DFT results

PET-OMat-S (machine-learned potential) run on LiYPdGe (F-43m) finished: polycrystalline shear modulus in the Voigt-Reuss-Hill approximation = 36.16 GPa, Young's modulus E in the Hill approximation = 95.41 GPa, stiffness matrix element C11 = 120.0 GPa, stiffness matrix element C12 = 71.99 GPa, stiffness matrix element C44 = 47.61 GPa, VRH Poisson's ratio = 0.319
optB86b-vdW run on Ti2TaNbC4 (P2/m) finished: theoretical energy gap = 0.00 eV
vdW-DF-cx run on K2CuIrH6 (P-3m1) finished: minimum optical phonon frequency ω_min at the Γ point (imaginary modes negative) = -34.36 1/cm
rVV10 run on SrTiPt2Sn (I-4m2) finished: density of states within about 0.2 eV of the Fermi energy = 0.754 states/eV per atom
PBEsol run on Ta2WAl3 (R-3m), in the Hf2WAl3 lattice finished: ρ × λ parallel to the c axis = 13.65 10⁻¹⁶ Ω m²
PBEsol run on Mg2Zn3S4Se (Imm2) finished: direction-averaged hole mass mh (harmonic mean) = 0.520 m₀, polycrystalline shear modulus in the Voigt-Reuss-Hill approximation = 24.57 GPa, Young's modulus E in the Hill approximation = 65.64 GPa, VRH Poisson's ratio = 0.336, longitudinal sound speed in the polycrystalline material = 5.292 km s⁻¹
PET-OMAD-S (machine-learned potential) run on TiSi3C4 (P3m1), +2.4% uniaxial strain along [0001] finished: strain energy = 7.790 meV/atom, uniaxial stress (+ tensile, − compressive) = 9.070 GPa
SevenNet-l3i5 (machine-learned potential) run on ordered Mg0.25Zn0.75S (P-4m2) finished: mean atomic volume = 20.9 Å^3/atom